Formula, Case, Theory, Remark, Minimum adsorbate–surface O–Ru distance [Å], Minimum adsorbate–surface C–Ru distance [Å], d_max(O-C) within the adsorbate [Å], d_O–H of the adsorbed species [Å]
COOH on CO-precovered Ru(10-15) (8.9 CO/nm²), 1.35 nm² of surface per periodic cell, rev-vdW-DF2, "the layer rearranges into a higher form than its reference, and a lower one may exist; the search may have missed a lower arrangement of the layer", 2.10, 2.03, 1.32, 0.99